We ran B2GP-PLYP-D3(BJ)//ωB97X-D3(BJ) on dissociative electron attachment to gas-phase Ge2H6 yielding GeH3⁻ + GeH3 (remark: not checked against measurements) and found that its reaction threshold energy from thermochemistry at 0 K is 1.49 eV.
When the gas-phase ion-pair formation e⁻ + GaH2(NiPr2) → GaH(NiPr2)⁺ + H⁻ + e⁻ is calculated with B2GP-PLYP-D3(BJ)//ωB97X-D3(BJ) (remark: not checked against measurements), the reaction threshold energy from thermochemistry at 0 K is 8.72 eV.
When the gas-phase dissociative ionization e⁻ + SiMe2Et → SiMeEt + CH3⁺ + 2 e⁻ is calculated with r2SCAN-D4//ωB97X-D3(BJ) (remark: not checked against measurements), the reaction threshold energy from thermochemistry at 0 K is 12.94 eV.
We ran B2GP-PLYP-D3(BJ)//ωB97X-D3(BJ) on the gas-phase dissociative electron attachment e⁻ + ScFCl2 → ScCl2 + F⁻ (remark: not checked against measurements) and found that its reaction threshold energy from thermochemistry at 0 K is 3.53 eV.
We ran B2GP-PLYP-D3(BJ)//ωB97X-D3(BJ) on SiH⁻ formation from Si2H3 by gas-phase DEA with loss of neutral SiH2 (parent molecule: disilenyl radical) (remark: not checked against measurements) and found that its reaction threshold energy from thermochemistry at 0 K is 1.32 eV.
When the gas-phase dissociative ionization e⁻ + Ru(allyl)I(CO) → Ru(allyl)(CO)⁺ + I + 2 e⁻ is calculated with B2GP-PLYP-D3(BJ)//ωB97X-D3(BJ) (remark: not checked against measurements), the reaction threshold energy from thermochemistry at 0 K is 10.09 eV.
When the gas-phase ion-pair formation e⁻ + ZnEt(tBu) → Zn(tBu)⁺ + C2H5⁻ + e⁻ is calculated with r2SCAN-D4//ωB97X-D3(BJ) (remark: not checked against measurements), the reaction threshold energy from thermochemistry at 0 K is 9.49 eV.
We ran PBE0-D3(BJ)//ωB97X-D3(BJ) on the gas-phase dissociative electron attachment e⁻ + ZrCl4(NHMe2) → ZrCl4⁻ + HNMe2 (remark: not checked against measurements) and found that its reaction threshold energy from thermochemistry at 0 K is -0.52 eV.